Calculated properties

| Compound | System | Functional | Remark | Result |
|---|---|---|---|---|
| solid Y(C13H28N3)3 (C13H28N3 has SMILES CC(C)N=C([N-]C(C)C)N(C(C)C)C(C)C) | molecular crystal, space group P21/c, 4 formula units per primitive cell, hypothetical packing copied from the Ce analogue | rev-vdW-DF2 | - | crystal density 1.135 g/cm³; lattice constant along the unique axis 19.643 Å |
| non-crystalline In–Ga–Zn oxide with [In]:[Ga]:[Zn] = 2:1:3 | Zn atom (bonded to 4 O; 3.93 Å from the defect) at an O vacancy (charge 0; the missing O was bonded to 2 In and 2 Zn; nearest metals Zn at 1.4 Å, In at 1.8 Å, Zn at 1.9 Å, In at 2.5 Å and In at 3.5 Å) | r²SCAN | such values missed their lab check; a learned potential made the glass | ⁶⁷Zn NMR quadrupolar coupling parameter C_Q -22.9 MHz; EFG asymmetry parameter η 0.20 |